First-principles data

LAK gives PbCaFeTaO6 in F-43m (at 9 GPa) a total magnetic moment per atom of 0.23 Bohr magnetons per atom.